* zirconium disulfide (ZrS2) (Fd-3m): GGA-PBEsol ρ_calc 3.783 g/cc, mean nearest-neighbor separation 2.551 Å, a 10.29 Å, average of the 6 shortest interatomic distances from the Zr site 2.551 Å [experimental value: ZrS2 (hexagonal, P-3m1): density 3.82 g/cm³ (theoretical density)]
* Fe6SnAs (P-6m2), -3% biaxial strain in the (0001) plane: GGA-PBE magnetic moment 1.74 μB/atom